Simulation summary

| crystal | symmetry | system | functional | remark | result |
|---|---|---|---|---|---|
| H3SBr | R3m | - | r2SCAN+D3(BJ) | - | lattice parameter along the a axis 5.544 Å; c 8.434 Å |
| Cs2IBr3F2 | No. 107 | - | r2SCAN+rVV10 | - | formation enthalpy -1.70 eV per atom |
| ordered Cd0.625Zn0.375Se | No. 8 | neutral Zn(i), 32-atom supercell | HISS | - | calculated largest energy gap near the Fermi level 0.831 eV; calculated energy of the lowest unoccupied state relative to the highest occupied state 0.831 eV |
| MgYPd4Sn2 | No. 166 | - | HSE06 | doubtful: it includes the strain energy of another functional's geometry | formation enthalpy -0.93 eV per atom |